r²SCAN+rVV10 gives SrCuBi in P4/nmm (remark: doubtful: it includes the strain energy of another functional's geometry) a formation energy of -0.56 eV atom⁻¹.
r²SCAN+SOC gives the (100) surface of TiIrAu in C2/m (13.1 Å film) a calculated VBM–CBM gap of 0.00 eV.
PET-OMAD-S (machine-learned potential) gives Ag7Pt3 in No. 25 a G_Hill of 47.99 GPa, a VRH Young's modulus of 130.2 GPa, a Poisson's ratio (Voigt–Reuss–Hill average) of 0.356, a polycrystalline longitudinal sound velocity of 3.933 km/s, an aggregate shear-wave velocity VS of 1.859 km/s and a ΘD (elastic) of 247.0 K.
DFT (r2SCAN) predicts that Ru2NaKO6 in No. 15 (remark: not the ground state; without LO-TO splitting) has a highest optical phonon frequency at Γ of 901 cm⁻¹.
hybrid DFT (HSE06) predicts that InHf4N3 in No. 194 has a DOS within ~0.4 eV of EF of 0.191 states/eV per atom.
DFT (PBEsol) predicts that ZnMgSi2O6 in No. 15 has an electron effective mass m* of 0.45 mₑ.
PET-MAD-S 1.6 (machine-learned potential) predicts that the neutral Al vacancy (site 1 of 3) in Al4AuPt3Y2 in No. 115 (30-atom supercell, elemental reference states) has a defect formation enthalpy ΔHf of 2.57 eV.
DFT (r2SCAN) gives Tl4Cr2F2ICl5 in C2/m a cell volume per atom of 26.3 Å³ per atom.
MACE-MPA-0 (machine-learned potential) gives AlCu4(10-10) in No. 164 (d_slab = 9.1 Å) a surface energy σ of 1.04 J m⁻².
DFT (r2SCAN) predicts that Ni7As2Te(100) in No. 139 (d_slab = 3.8 Å) has a work function of 4.40 eV.
HSE12s+SOC predicts that Zn2CdSe3(10-10) in No. 157 (d_slab = 18.4 Å) has an ionisation energy of 6.19 eV.
DFT (PBEsol) predicts that Bi on the Sn site in Sn2Zn3CuPt in No. 194 (1 in every 12 substituted) has a substitution energy E_sub of 0.68 eV.